First-principles data

| formula | symmetry | functional | result |
|---|---|---|---|
| CsRbGd2Te4 | P-6m2 | r²SCAN+rVV10 | Vzz(Cs) -10.8 ×10²¹ V/m²; asymmetry parameter of the electric field gradient at Cs 0.00; magnitude of CQ(Cs) 0.892 MHz; maximum cesium nuclear quadrupole resonance (NQR) frequency 0.191 MHz; Vzz(Rb) -3.81 ×10²¹ V/m²; asymmetry parameter of the electric field gradient at Rb 0.00 |
| MgFeP2O7 | P-1 | r²SCAN+U | Vzz(Mg) -1.56 ×10²¹ V/m²; asymmetry parameter of the electric field gradient at Mg 0.97; magnitude of CQ(Mg) 7.52 MHz; maximum magnesium nuclear quadrupole resonance (NQR) frequency 2.00 MHz; Vzz(Fe) 11.7 ×10²¹ V/m²; asymmetry parameter of the electric field gradient at Fe 0.65 |
| BaLaPt2 | R-3m | r²SCAN | Vzz(Ba) -4.20 ×10²¹ V/m²; asymmetry parameter of the electric field gradient at Ba 0.00; magnitude of CQ(Ba) 24.0 MHz; maximum barium nuclear quadrupole resonance (NQR) frequency 12.0 MHz; Vzz(La) 2.95 ×10²¹ V/m²; asymmetry parameter of the electric field gradient at La 0.00 |
| RbTlNpF6 | P-31c | r²SCAN+U | Vzz(Rb) 3.40 ×10²¹ V/m²; asymmetry parameter of the electric field gradient at Rb 0.00; magnitude of CQ(Rb) 11.0 MHz; maximum rubidium nuclear quadrupole resonance (NQR) frequency 5.48 MHz; Vzz(Tl) 9.82 ×10²¹ V/m²; asymmetry parameter of the electric field gradient at Tl 0.00 |
| Rb3Y3TiS8 | R-3m | r²SCAN+rVV10 | Vzz(Ti) 0.181 ×10²¹ V/m²; asymmetry parameter of the electric field gradient at Ti 0.00; magnitude of CQ(Ti) 1.08 MHz; maximum titanium nuclear quadrupole resonance (NQR) frequency 0.231 MHz |
| Ac2AsH2I | P-3m1 | r²SCAN | Vzz(Ac) 24.2 ×10²¹ V/m²; asymmetry parameter of the electric field gradient at Ac 0.00; Vzz(As) 0.49 ×10²¹ V/m²; asymmetry parameter of the electric field gradient at As 0.00; magnitude of CQ(As) 3.70 MHz; maximum arsenic nuclear quadrupole resonance (NQR) frequency 1.85 MHz |
| BaAuInSn2 | Imm2 | r²SCAN | Vzz(Ba) 3.57 ×10²¹ V/m²; asymmetry parameter of the electric field gradient at Ba 0.36; magnitude of CQ(Ba) 20.3 MHz; maximum barium nuclear quadrupole resonance (NQR) frequency 10.4 MHz; Vzz(In) 8.52 ×10²¹ V/m²; asymmetry parameter of the electric field gradient at In 0.70 |
| Ba2PtGa | R3m | r²SCAN+rVV10 | Vzz(Ga) 8.32 ×10²¹ V/m²; asymmetry parameter of the electric field gradient at Ga 0.00; magnitude of CQ(Ga) 34.4 MHz; maximum gallium nuclear quadrupole resonance (NQR) frequency 17.2 MHz |
| CuPS3 | R-3 | r²SCAN+rVV10 | Vzz(Cu) -0.36 ×10²¹ V/m²; asymmetry parameter of the electric field gradient at Cu 0.00; magnitude of CQ(Cu) 1.92 MHz; maximum copper nuclear quadrupole resonance (NQR) frequency 0.962 MHz; Vzz(P) -1.43 ×10²¹ V/m²; asymmetry parameter of the electric field gradient at P 0.00 |
| Mn2Pd2Au | C2/m | r²SCAN | Vzz(Mn) 0.62 ×10²¹ V/m²; asymmetry parameter of the electric field gradient at Mn 0.41; magnitude of CQ(Mn) 4.96 MHz; maximum manganese nuclear quadrupole resonance (NQR) frequency 1.44 MHz; Vzz(Pd) -1.77 ×10²¹ V/m²; asymmetry parameter of the electric field gradient at Pd 0.36 |
| Zr4ZnC2Sb | P-6m2 | r²SCAN | Vzz(Sb) -26.5 ×10²¹ V/m²; asymmetry parameter of the electric field gradient at Sb 0.00; magnitude of CQ(Sb) 348 MHz; maximum antimony nuclear quadrupole resonance (NQR) frequency 104 MHz |
| ZnZr4N3 | P63/mmc | r²SCAN | Vzz(Zn) -10.6 ×10²¹ V/m²; asymmetry parameter of the electric field gradient at Zn 0.00; magnitude of CQ(Zn) 31.2 MHz; maximum zinc nuclear quadrupole resonance (NQR) frequency 9.37 MHz |
| C14H14CuN8O12 | P-1 | r²SCAN+rVV10 | Vzz(Cu) -12.8 ×10²¹ V/m²; asymmetry parameter of the electric field gradient at Cu 0.10; magnitude of CQ(Cu) 68.0 MHz; maximum copper nuclear quadrupole resonance (NQR) frequency 34.0 MHz |
| CrFeAl4 | P4/mmm | r²SCAN | Vzz(Cr) 1.12 ×10²¹ V/m²; asymmetry parameter of the electric field gradient at Cr 0.09; magnitude of CQ(Cr) 4.06 MHz; maximum chromium nuclear quadrupole resonance (NQR) frequency 2.03 MHz; Vzz(Fe) -3.04 ×10²¹ V/m²; asymmetry parameter of the electric field gradient at Fe 0.00 |
| Sc3CuAl3 | Imm2 | r²SCAN | Vzz(Cu) 4.52 ×10²¹ V/m²; asymmetry parameter of the electric field gradient at Cu 0.01; magnitude of CQ(Cu) 24.1 MHz; maximum copper nuclear quadrupole resonance (NQR) frequency 12.0 MHz |
| Sc3Cu2Zn3 | P-62m | r²SCAN | Vzz(Sc) 2.60 ×10²¹ V/m²; asymmetry parameter of the electric field gradient at Sc 0.60; magnitude of CQ(Sc) 13.8 MHz; maximum scandium nuclear quadrupole resonance (NQR) frequency 2.85 MHz; Vzz(Cu) 3.00 ×10²¹ V/m²; asymmetry parameter of the electric field gradient at Cu 0.00 |